## tetragonal Al2FeMgRh4 (P4/mmm)
r²SCAN results
formation energy per atom: -0.83 eV per atom

## monoclinic GeSiTaV2Zr (Pm)
GGA-PBEsol results
formation energy per atom: -0.65 eV per atom

## trigonal Al2Fe9Ge (P-3m1)
PET-OMat-S (machine-learned potential) results
formation energy per atom: -0.17 eV per atom

## orthorhombic Ca3NP2Y (Immm)
MACE-MPA-0 (machine-learned potential) results
formation energy per atom: -1.21 eV per atom

## monoclinic ReSSe (Pm)
rev-vdW-DF2 results
formation energy per atom: -0.34 eV per atom

## monoclinic F7SrTa (P2_1/m)
HSE results
formation energy per atom: -3.67 eV per atom

## trigonal AsGa6NP4 (P3m1)
r²SCAN results
formation energy per atom: -0.38 eV per atom

## orthorhombic CuNiPdSn (Pmmm)
r²SCAN-L results
formation energy per atom: -0.18 eV per atom